Calculated properties

KRbSnCl6 (P3m1) by r2SCAN+rVV10 (remark: doubtful: the cell and its end members may not have kept one structure) → ΔH<sub>mix</sub> relative to Rb<sub>2</sub>SnCl<sub>6</sub> (P-3m1) and K<sub>2</sub>SnCl<sub>6</sub> (P-3m1) 0.518 meV/atom